| Compound | Space group | System | Method | Remark | Result |
|---|---|---|---|---|---|
| SnGeSeTe | R3m, rhombohedral | V_Sn^{0}, 28-atom supercell, referenced to the pure elements | PET-MAD-S 1.6 (machine-learned potential) | - | defect formation energy 0.49 eV |
| CuGeAs | F-43m, cubic | As_Cu^{0}, 24-atom supercell, referenced to the pure elements | LDA | - | defect formation energy 1.38 eV |
| SnGe2 | C2/m | (100) surface, 6.3 Å film, hydrogen-capped | PBE+D3(BJ) | - | theoretical bandgap energy 0.84 eV |
| Sn2GeSiO8 | C2, monoclinic | - | GGA-PBEsol | - | directional harmonic mean hole mass ⟨1/mh*⟩⁻¹ 4.224 m0 |
| InGa3Se3S | P3m1 | neutral S vacancy, under +2% of biaxial strain in the (0001) plane (on the ordered crystal's own axes), 32-atom cell, from the pure elements | PBE+D3(BJ) | - | defect formation energy 3.43 eV |
| WTeCrMoO12 | P4, tetragonal | - | PET-MAD-S 1.6 (machine-learned potential) | - | maximum phonon frequency at Γ (simulation cell) 1057 cm-1 |
| WMoSSe3 | Cm, monoclinic | P_S (next to 1 Mo and 2 W), on 1 of 4 sublattice sites | PBE+D3(BJ) | - | substitution energy 1.66 eV |
| Co2NiCl5Br | Cm, monoclinic | - | rev-vdW-DF2 | - | calculated density 3.909 g/cm3; mean distance to the closest neighbouring atom 2.407 Å; a 15.32 Å; lattice parameter b 3.504 Å; c-axis lattice parameter 7.078 Å; angle between the a and c axes of the conventional cell 104.2 degrees |
| Mo4S5Se3 | Pm, monoclinic | - | PBE+D3(BJ) | - | a 5.527 Å; lattice parameter b 3.195 Å; c-axis lattice parameter 12.35 Å; angle between the a and c axes of the conventional cell 90.48 degrees |
| In2GaAlN4 | Pm | - | GGA-PBEsol | - | theoretical bandgap energy 0.53 eV |
| BiCu | P63/mmc | neutral Bi-on-Cu antisite, 32-atom cell, Bi-rich | r2SCAN+rVV10 | - | defect formation energy 1.80 eV |
| Ge3Si3N8 | Pm, monoclinic | Al_Ge (site 3 of 3), on 1 of 6 sublattice sites | GGA-PBE | doubtful: the moment doesn't fit the electron count, so bands are partly filled on this k-mesh | total spin magnetic moment of the cell 0.750 μ_B; largest local spin magnetic moment μ_spin 0.085 μ_B |
| CoAgAs4 | R-3m | (11-20) surface, 8.4 Å film | MACE-MPA-0 (machine-learned potential) | - | E_surf 0.36 J m-2 |
| MoSeTe | Cm, monoclinic | V_Te^{0} (site 4 of 4), 24 atoms/cell | r2SCAN+rVV10 | - | theoretical energy separation between the highest filled and lowest empty states 0.084 eV |
| AlBN2 | P3m1, trigonal | Zn_Al, on 1 of 9 sublattice sites | GGA-PBE | doubtful: it includes the strain energy of another functional's geometry | substitution energy 4.39 eV |
| indium aluminum nitride InAl2N3 | Cm, monoclinic | - | LDA | - | formation energy from the elements -1.18 eV/atom |
| Mg2SnO2Se2 | Cm, monoclinic | - | LDA | - | atomic volume 20.4 Å^3/atom |
| hafnium niobium oxide Hf3NbO8 | I-42m, tetragonal | - | GGA-PBE | - | a 5.094 Å; c-axis lattice parameter 10.47 Å |
| ScBiO2Te | I4mm, tetragonal | Ge_Bi, on 1 of 5 sublattice sites | PET-OMat-S (machine-learned potential) | - | substitution energy 0.14 eV |
| molybdenum rhenium sulfide MoReS4 | Cm, monoclinic | nanosheet, number of layers: 1 | PBE+D3(BJ) | - | cleavage energy 0.58 J m-2 |
| BaCaPb2Ti4O12 | Amm2, orthorhombic | - | GGA-PBE | - | formation energy from the elements -2.74 eV/atom |
| FePt2Ni | P4/mmm | Al substituting for Ni, 25% Al | GGA-PBE | - | a 2.744 Å; c-axis lattice parameter 7.337 Å; average distance from the dopant site to its 12 nearest neighbors 2.697 Å; atomic volume change ΔΩ/Ω0 0.839 % |
| SnGeSe3S | - | nanosheet | PBE+D3(BJ) | - | CBM effective mass 0.36 m0 |
| Cd2Zn3Se4Te | Imm2, orthorhombic | - | PET-MAD-S 1.6 (machine-learned potential) | - | incompressibility 52 GPa |
| palladium selenide PdSe2 | Pa-3, cubic | V_Pd^{0}, 24 atoms/cell | WC | - | electronic density of states near the Fermi level (within about 0.4 eV) 0.575 states/eV per atom |
| indium aluminum nitride InAl3N4 | Cm, monoclinic | V_Al^{0} (site 1 of 3), 32-atom supercell, referenced to the pure elements | PET-OMat-S (machine-learned potential) | - | defect formation energy 8.40 eV |
| lithium vanadium molybdenum oxide Li2VMoO4 | C2/m, monoclinic | (0 1 0) surface plane, 5.5 Å thin film | GGA-PBEsol | - | mean distance to the closest neighbouring atom 1.921 Å; film thickness (nucleus to nucleus) 4.239 Å; smallest interatomic separation 1.851 Å |
| PbSnSeTe | R3m, rhombohedral | - | r²SCAN | - | a 4.439 Å; c-axis lattice parameter 21.72 Å |
| Hf3ZrSi4Se4 | I4mm, tetragonal | - | LDA | doubtful: it includes the strain energy of another functional's geometry | enthalpy of mixing ΔH_mix from the P4/nmm end members ZrSiSe and HfSiSe 0.123 meV/atom |
| MnFeCo2 intermetallic | Imm2, orthorhombic | - | MACE-MPA-0 (machine-learned potential) | - | isotropic shear modulus μ (Hill approximation) 56.51 GPa; aggregate Young's modulus Y (VRH) 149.8 GPa; Hill-averaged Poisson ratio 0.326; vL (polycrystal) 5.161 km s⁻¹; polycrystalline transverse sound velocity 2.624 km s⁻¹; ΘD (elastic) 387.2 K |
| wurtzite CdS | - | P_S, doped at 1 in 18, biaxially strained by +0.75% in the (0001) plane | GGA-PBE | - | a 4.235 Å; c-axis lattice parameter 6.805 Å; average distance from the dopant site to its 4 nearest neighbors 2.532 Å; atomic volume change ΔΩ/Ω0 0.123 % |
| magnesium cadmium sulfide Mg4CdS5 | R3m, rhombohedral | (11-20) surface plane, 4.1 Å thin film | revTPSS | doubtful: it includes the strain energy of another functional's geometry | E_surf 0.47 J m-2 |